DFT results

oxygen vacancy with incorporated hydrogen near the interface of amorphous HfO2 on amorphous SiO2, model 2, 1.0 Å into the amorphous HfO2 from interface 1 / HISS (remark: one site in one model; the passivant doesn't stay bonded at the defect; a nearby site is lower; a lower state of another sort isn't counted; its depth differs with its charge; the same calculation in HSE06 missed its lab check) / +3/+1 trap level above the valence band edge of amorphous HfO2 3.37 eV
interstitial O near the interface of amorphous HfO2 on amorphous Al2O3, 0.9 Å into the amorphous Al2O3 from interface 2, bonded to 2 O at charge +2, bonded to 2 Al + 2 Hf at charge -2 / HISS (remark: one site in one model; the defect moves or rebonds away from this site; not converged with the cell's size; its depth differs with its charge; the same calculation in HSE06 missed its lab check) / +2/0 trap level above the valence band edge of amorphous HfO2 1.20 eV